| compound | space group | system | measured | theory | remark | result |
|---|---|---|---|---|---|---|
| (110)-oriented Ti4Fe surface | I4/m, no. 87 | 15.0 Å thick | - | MACE-MPA-0 (machine-learned potential) | - | surface formation energy 1.82 J m-2 |
| L12 Fe3Pt | - | Sb replacing Pt, 1/8 substitution | - | DFT-PBEsol | - | density of electronic states g(E) within roughly 0.4 eV on either side of the Fermi level 1.227 states/eV per atom; spin polarization P close to the Fermi level -22.72 %; largest on-site spin moment 2.547 μB |
| RuRh8 | - | (100) slab, film thickness ~8 Å, {110}-oriented with respect to the parent cubic axes, Au in place of the outermost Rh | - | DFT-PBEsol | doubtful | density of electronic states g(E) within roughly 0.2 eV on either side of the Fermi level 1.376 states/eV per atom |
| stannic sulfide (SnS2) | R-3m, no. 166 | atomically thin sheet, number of layers: 1 | SnS2 (P-3m1): electron affinity = 4.16 eV (single crystal, 300 K, slight surface contamination, possible band bending, XPS and IPES) | r²SCAN+rVV10 | - | EA 5.15 eV |
| TaWGe2Si2 | P4/mmm, no. 123 | neutral Ge monovacancy, 24-atom cell, chemical potentials of the pure elements | - | r²SCAN+SOC | doubtful: it includes the strain energy of another functional's geometry | formation energy E_f 2.40 eV |
| SrCo2GeP | I4mm, no. 107 | - | - | PET-OMat-S (machine-learned potential) | - | V/N 17.4 Å^3/atom |
| CdZn3S3Se | P3m1, no. 156 | neutral Zn monovacancy (next to 4 S), 32-atom cell, chemical potentials of the pure elements | - | DFT (LDA) | doubtful: it includes the strain energy of another functional's geometry | formation energy E_f 4.02 eV |
| Pb6Sn2TeS3Se4 | Cm, no. 8 | - | - | DFT (LDA) | doubtful: it includes the strain energy of another functional's geometry | enthalpy of mixing ΔH_mix from the R-3m end members Pb3SnS2Se2 and Pb3SnTe2Se2 17.26 meV atom⁻¹ |
| AuGa5Te8 | P-42m, no. 111 | neutral interstitial Li, 28-atom cell, chemical potentials of the pure elements | - | optB88-vdW | doubtful: it includes the strain energy of another functional's geometry | formation energy E_f -0.63 eV |
| ZnAl5 | P2/m | - | - | DFT (LDA) | - | power reflection coefficient at 589 nm 89.92 %; optical constant n at 589 nm 1.435; extinction coefficient κ (λ = 589 nm) 7.140; optical constant n at 193 nm 0.118; extinction coefficient κ (λ = 193 nm) 2.249 |
| Ca2Ir2In | - | (100) film, about 10 Å thick (on the ordered crystal's own axes), with Sr for the outermost Ca | - | DFT-PBEsol | - | density of electronic states g(E) within roughly 0.2 eV on either side of the Fermi level 0.541 states/eV per atom |
| HgSnAs2 | I-42d, no. 122 | neutral Hg on the As site, 32-atom supercell | - | DFT-r2SCAN | - | average displacement of first-nearest-neighbor atoms away from the defect site 0.184 Å; greatest distance moved by any host atom 0.441 Å |